Crystal & System & Theory & Remark & Thermodynamic charge-state transition energy (-1/-2) from the valence band top of Si0.25Ge0.75 [eV] \\
\hline
V_Ge near the interface of SiO2 on strain-relaxed Si0.25Ge0.75(001) & in the Si0.25Ge0.75, 6.1 Å away from interface 2, site bonded to 3 germanium and 1 silicon atoms & HISS & one site in one model; a nearby site is lower; a lower state of another sort isn't counted; the same calculation in HSE06 missed its lab check & 0.82 \\